DFT results

## rhombohedral PtRh4Si2 (space group R-3m)
DFT-r2SCAN results
bulk modulus B0: 210 GPa

## tetragonal CO2 (space group P4_2/mnm)
optB88-vdW results
bulk modulus B0: 11 GPa
lab value: CO2 (Pa-3): bulk modulus = 6.35 GPa (150 K, adiabatic)

## cubic ordered Ba0.75Sr0.25Po (space group Pm-3m)
DFT-HSE06 results
bulk modulus B0: 27 GPa

## Mn2Ni2Al7 (space group C2/m)
PET-OMat-S (machine-learned potential) results
bulk modulus B0: 132 GPa

## monoclinic ordered SrMg0.25Zn0.75Ge (space group C2/m)
DFT-PBEsol results
bulk modulus B0: 47 GPa

## MoMg6 (space group Fm-3m)
DFT-PBEsol results
bulk modulus B0: 52 GPa

## trigonal Ge14PbSi (space group P3m1)
PET-OMat-S (machine-learned potential) results
bulk modulus B0: 53 GPa

## rhombohedral GaLa4Zn2 (space group R-3m)
PET-MAD-S 1.6 (machine-learned potential) results
bulk modulus B0: 33 GPa